At the binary-encounter-Bethe (BEB) theory on G0W0 levels//ωB97X-D3(BJ) level, gaseous BMe2(NiPr2) (name: (diisopropylamino)dimethylborane) (remark: not checked against measurements) shows a position of the maximum in the electron ionisation cross-section of 72 eV.
At the r2SCAN level, a Ga atom (bonded to 4 O; 2.86 Å from the defect) at interstitial H (charge -1; as H on metal; nearest metals In at 1.8 Å, In at 2.2 Å, Ga at 2.7 Å, Zn at 2.8 Å and Ga at 2.9 Å) in In-Ga-Zn oxide (amorphous, 2:1:2 metal atomic ratio) (remark: such values missed their lab check; a learned potential made the glass; usually not the lowest form at this charge) shows a C_Q(⁷¹Ga) of 15.8 MHz and an electric-field-gradient (EFG) asymmetry η of 0.58.
At the r2SCAN level, InAs (F-43m) at a substitutional Mn doping level of 5.6×10²⁰ cm⁻³ (In-site dopant fraction x = 3.12%) (ordered neutral dopants, r2SCAN+rVV10 lattice parameters of the pristine host, spin-orbit coupling neglected) (remark: the same calculation in HSE06 missed its lab check) shows a calculated Eg(charged) − Eg(neutral) for the undoped host with as many holes in jellium of 0.010 eV, a blue shift of the absorption edge of the undoped host at the same hole concentration in jellium of 0.405 eV, an optical mass of the pristine host at the same hole density with compensating jellium of 0.476 m_e and an unscreened plasma frequency ħω_p (undoped host, same hole density, compensating jellium) of 1.27 eV.
At the r2SCAN on HSE06 geometries level, Mg on B's site in BN (space group F-43m) (charge 0, spin 1/2, about C3v symmetry, nucleus: B with 4 N at 1.55 to 1.57 Å, 2.74 Å from the atom with the most spin, mean of 3 alike) (remark: in a test radical the isotropic part was over 25% off the all-electron value) shows a ¹¹B Fermi contact term A_iso of -4.98 MHz and an A_dip(¹¹B) (A∥ = A_iso + 2A_dip) of 0.45 MHz.